DFT results

Q: What does MACE-MPA-0 (machine-learned potential) give for Cd2Si2P3Bi in C2?
A: The lowest optical phonon at the zone centre (negative if imaginary) is 41.44 cm⁻¹.

Q: What does PBEsol give for CuSbTe in Pmn21?
A: The lowest optical phonon at the zone centre (negative if imaginary) is 49.84 cm⁻¹, the electron-phonon coupling constant λ is 0.516 and the electrons' mean free path at 300 K is 6.865 nm.

Q: What does PBEsol give for ordered Sc0.75Al0.25N in Pm-3m (uniaxial strain ε = -2.25% along [001])?
A: The lowest optical phonon at the zone centre (negative if imaginary) is -100.5 cm⁻¹.

Task: estimate the PBEsol result for ordered Hg0.25Cd0.75O in Pmmm (uniaxial [010] strain of +3%, laterally clamped).
Answer: lowest optical phonon at the zone centre (negative if imaginary) 70.20 cm⁻¹

Task: estimate the HSE06 result for BaSr5SSe3Te2 in Cm.
Answer: lowest optical phonon at the zone centre (negative if imaginary) 50.30 cm⁻¹

Task: estimate the r2SCAN result for CoIrGe2 in Pmn21 (uniaxial [010] strain of +2%, laterally clamped).
Answer: lowest optical phonon at the zone centre (negative if imaginary) 79.49 cm⁻¹

Task: estimate the rVV10 result for Ge2TeSe4S2 in C2 (uniaxial strain ε = -2% along [010]).
Answer: lowest optical phonon at the zone centre (negative if imaginary) 54.83 cm⁻¹

Q: What does PET-OMat-S (machine-learned potential) give for Ag3VTe4 in P-43m ((110) in-plane biaxial strain of +2%, no out-of-plane cell relaxation)?
A: The lowest optical phonon at the zone centre (negative if imaginary) is 34.85 cm⁻¹.

Task: estimate the PBEsol result for ZrTaRu2 in Fm-3m.
Answer: lowest optical phonon at the zone centre (negative if imaginary) 147.1 cm⁻¹ and electrons' mean free path at 300 K 4.009 nm

Q: What does r2SCAN give for CaGe2O5 in P-1 (-1% biaxial strain in the (100) plane)?
A: The lowest optical phonon at the zone centre (negative if imaginary) is 104.6 cm⁻¹.

Task: estimate the PBEsol result for Ta4Nb3V in P4/mmm.
Answer: lowest optical phonon at the zone centre (negative if imaginary) 39.71 cm⁻¹, resistivity from phonons at 300 K (in the basal plane) 19.76 μΩ cm, resistivity from phonons at 300 K (along c) 24.57 μΩ cm, electron-phonon coupling constant λ 1.129 and electrons' mean free path at 300 K 2.509 nm

Task: estimate the PBEsol result for CsNaWCl6 in P312.
Answer: lowest optical phonon at the zone centre (negative if imaginary) 12.09 cm⁻¹

Task: estimate the rev-vdW-DF2 result for SrPd2SiSb in I4mm.
Answer: lowest optical phonon at the zone centre (negative if imaginary) 33.05 cm⁻¹

Task: estimate the r2SCAN result for Al4NAs2Bi in I-4.
Answer: lowest optical phonon at the zone centre (negative if imaginary) 93.84 cm⁻¹

Task: estimate the HSE06 result for PtRhB2 in I-4m2.
Answer: lowest optical phonon at the zone centre (negative if imaginary) 121.0 cm⁻¹

Task: estimate the PBEsol result for TaRuNiZn in F-43m.
Answer: lowest optical phonon at the zone centre (negative if imaginary) 170.3 cm⁻¹

Q: What does optB88-vdW give for trigonal Se (remark: doubtful: it relaxed to a cell whose proportions differ from the given one's by over 8%)?
A: The lowest optical phonon at the zone centre (negative if imaginary) is 114.3 cm⁻¹.

Q: What does PET-OMAD-S (machine-learned potential) give for YTiGe in P4/nmm?
A: The lowest optical phonon at the zone centre (negative if imaginary) is 99.83 cm⁻¹.

Q: What does r2SCAN give for TaNbCu3Ag3 in P4mm?
A: The lowest optical phonon at the zone centre (negative if imaginary) is 36.36 cm⁻¹.

Task: estimate the LDA result for TiSiC2 in R3m.
Answer: lowest optical phonon at the zone centre (negative if imaginary) 68.30 cm⁻¹

Task: estimate the PET-OMat-S (machine-learned potential) result for Co2GeS4 in I-42m (lattice parameters set to Mn2GeS4 values) (remark: doubtful: it relaxed to a cell whose proportions differ from the given one's by over 8%).
Answer: lowest optical phonon at the zone centre (negative if imaginary) 100.7 cm⁻¹

Q: What does HSE12s+SOC give for Ag2ZrP2 in P-3m1?
A: The lowest optical phonon at the zone centre (negative if imaginary) is 77.47 cm⁻¹.

Task: estimate the PBEsol result for ZrFeRhGa in F-43m (at 6 GPa).
Answer: lowest optical phonon at the zone centre (negative if imaginary) 204.3 cm⁻¹

Task: estimate the SevenNet-0 (machine-learned potential) result for VZn3 in P63/mmc.
Answer: lowest optical phonon at the zone centre (negative if imaginary) 61.53 cm⁻¹

Q: What does PBEsol give for Au4SnSb in P4mm?
A: The lowest optical phonon at the zone centre (negative if imaginary) is 34.39 cm⁻¹.

Q: What does PBEsol give for CaCu2P in I-4m2?
A: The lowest optical phonon at the zone centre (negative if imaginary) is 99.89 cm⁻¹, the resistivity from phonons at 300 K (in the basal plane) is 73.16 μΩ cm, the resistivity from phonons at 300 K (along c) is 54.27 μΩ cm, the electron-phonon coupling constant λ is 0.745 and the electrons' mean free path at 300 K is 3.210 nm.

Task: estimate the PBEsol result for La2RhPd in P4/mmm.
Answer: lowest optical phonon at the zone centre (negative if imaginary) 44.77 cm⁻¹

Task: estimate the rVV10 result for CH3Cl in Cmc21 (at 6 GPa).
Answer: lowest optical phonon at the zone centre (negative if imaginary) 127.5 cm⁻¹

Task: estimate the LDA result for VS2 in P63mc (remark: doubtful).
Answer: lowest optical phonon at the zone centre (negative if imaginary) 41.29 cm⁻¹

Task: estimate the PBEsol result for CaZn5O6 in P31m.
Answer: lowest optical phonon at the zone centre (negative if imaginary) 93.71 cm⁻¹

Q: What does Stillinger-Weber (force field) give for ordered Cd0.2Zn0.8Se0.4Te0.6 in R3m (uniaxial strain ε = -2% along [1-100])?
A: The lowest optical phonon at the zone centre (negative if imaginary) is 33.13 cm⁻¹.

Q: What does PET-OMat-S (machine-learned potential) give for SiC in P3m1?
A: The lowest optical phonon at the zone centre (negative if imaginary) is 164.2 cm⁻¹.